DFT results

Compound; System; Method; Remark; Vibrational frequency in the harmonic approximation [cm⁻¹]
amorphous SiO2 with 4.1 OH per nm²; "band of the Si-O stretch of OH bonded to Si (mixed with the bend of OH bonded to Si; motion of the slab's own bonds; the lower in wavenumber of 2 such; one mode per cell) at the reacting site after the step O-H* + SiCl4 → O-SiCl3* + HCl, 1.5 nm² cell"; rev-vdW-DF2; "such values missed their lab check in r2SCAN+rVV10; one small patch, and a learned potential made the glass; the product may have lower forms"; 879